DFT results

tetragonal Cu2GaBTe4 (I-4, tetragonal), uniaxially strained by +0.5% along [100] by PBEsol (remark: doubtful) -> average electronic part of the relative permittivity 13.20, long-wavelength index of refraction (isotropic average) 3.633
monoclinic ordered Hf0.5Zr0.5SnO4 (C2, monoclinic) by AK13 -> average electronic part of the relative permittivity 4.468, long-wavelength index of refraction (isotropic average) 2.114
rhombohedral YAuSe2 (R-3m, rhombohedral) by EV93 -> average electronic part of the relative permittivity 6.133, long-wavelength index of refraction (isotropic average) 2.477, signed birefringence (n_ε − n_ω) 0.478
orthorhombic ordered Ga0.25Al0.75As0.75Sb0.25 (Pmm2, orthorhombic) by PBEsol (remark: doubtful) -> average electronic part of the relative permittivity 11.38, isotropic average of the lattice thermal conductivity tensor at 300 K 27.22 W m⁻¹ K⁻¹, mean phonon thermal conductivity κ_ph at 300 K, excluding phonon-isotope scattering 27.53 W m⁻¹ K⁻¹, long-wavelength index of refraction (isotropic average) 3.373
tetragonal ordered In0.25Al0.75Sb (I-42m, tetragonal), +2% (100) biaxial strain, out-of-plane dimension fixed by r2SCAN (remark: doubtful) -> average electronic part of the relative permittivity 11.56, long-wavelength index of refraction (isotropic average) 3.400
monoclinic ordered Sr2MgSb0.5As1.5 (Cm, monoclinic) by PBEsol (remark: doubtful) -> average electronic part of the relative permittivity 9.284, long-wavelength index of refraction (isotropic average) 3.047
rhombohedral InGa5P6 (R3, rhombohedral) by PBEsol (remark: doubtful) -> average electronic part of the relative permittivity 10.54, long-wavelength index of refraction (isotropic average) 3.247
Mg2GaPN4 (Pmn21) by AK13 -> average electronic part of the relative permittivity 4.082, long-wavelength index of refraction (isotropic average) 2.020
tetragonal Ta2SbAsO10 (P-4, tetragonal) by r2SCAN -> average electronic part of the relative permittivity 4.223, long-wavelength index of refraction (isotropic average) 2.055
tetragonal ordered Ga0.2Al0.8P (I-4m2, tetragonal) by HLE16 -> average electronic part of the relative permittivity 6.948, long-wavelength index of refraction (isotropic average) 2.636
rhombohedral ordered CaHg0.5Zn0.5Te2 (R3m, rhombohedral) by PBEsol (remark: doubtful) -> average electronic part of the relative permittivity 7.789, long-wavelength index of refraction (isotropic average) 2.791
rock-salt MgSe, uniaxially strained by -1.5% along [111] by PBEsol -> average electronic part of the relative permittivity 6.631, long-wavelength index of refraction (isotropic average) 2.575, signed birefringence (n_ε − n_ω) -0.004; vs lab value: unstrained MgSe (rock salt, Fm-3m): refractive index = 2.44 (at 589 nm); unstrained MgSe (rock-salt, Fm-3m): electronic permittivity = 5.95
Rb2Au2Se3S (Amm2) by r2SCAN -> average electronic part of the relative permittivity 6.446, long-wavelength index of refraction (isotropic average) 2.539
triclinic Au2SbAsS4 (P1, triclinic), biaxially strained by -2% in the (010) plane by PBEsol (remark: doubtful) -> average electronic part of the relative permittivity 11.27, long-wavelength index of refraction (isotropic average) 3.357
monoclinic As2OSe2 (C2/m, monoclinic) by HLE16 -> average electronic part of the relative permittivity 9.299, long-wavelength index of refraction (isotropic average) 3.049
rhombohedral Ag6As2O6SeS (R3, rhombohedral) by PBEsol (remark: doubtful) -> average electronic part of the relative permittivity 8.015, long-wavelength index of refraction (isotropic average) 2.831
trigonal YIn2GaN4 (P3m1, trigonal) by PBEsol (remark: doubtful) -> average electronic part of the relative permittivity 7.768, isotropic average of the lattice thermal conductivity tensor at 300 K 29.74 W m⁻¹ K⁻¹, κ_ph(300 K) perpendicular to the c axis 35.95 W m⁻¹ K⁻¹, κ_ph ∥ c at 300 K 17.32 W m⁻¹ K⁻¹, mean phonon thermal conductivity κ_ph at 300 K, excluding phonon-isotope scattering 30.07 W m⁻¹ K⁻¹, long-wavelength index of refraction (isotropic average) 2.787
wurtz-stannite Ag2CdSiS4 by PBEsol (remark: doubtful) -> average electronic part of the relative permittivity 6.823, long-wavelength index of refraction (isotropic average) 2.612
monoclinic K2LiScI3Br3 (Cm, monoclinic) by r2SCAN -> average electronic part of the relative permittivity 3.576, long-wavelength index of refraction (isotropic average) 1.891
SrPdH6 (R-3m), -2.25% uniaxial strain along [0001], other dimensions held by LDA -> average electronic part of the relative permittivity 5.782, long-wavelength index of refraction (isotropic average) 2.405, signed birefringence (n_ε − n_ω) 0.095
orthorhombic PbCd4Te5 (Imm2, orthorhombic) by r2SCAN -> average electronic part of the relative permittivity 7.667, long-wavelength index of refraction (isotropic average) 2.769
Rb2SrCd2S4 (C2/m) by r2SCAN -> average electronic part of the relative permittivity 4.063, long-wavelength index of refraction (isotropic average) 2.016
monoclinic Y2Ge2O7 (P2_1/m, monoclinic) by r²SCAN+D3(BJ)-ATM -> average electronic part of the relative permittivity 3.375, long-wavelength index of refraction (isotropic average) 1.837; vs lab value: Y2Ge2O7 (P41212): refractive index = 1.84
orthorhombic GaAl2BAs4 (Pmm2, orthorhombic) by PBEsol (remark: doubtful) -> average electronic part of the relative permittivity 11.72, isotropic average of the lattice thermal conductivity tensor at 300 K 28.81 W m⁻¹ K⁻¹, mean phonon thermal conductivity κ_ph at 300 K, excluding phonon-isotope scattering 29.16 W m⁻¹ K⁻¹, long-wavelength index of refraction (isotropic average) 3.424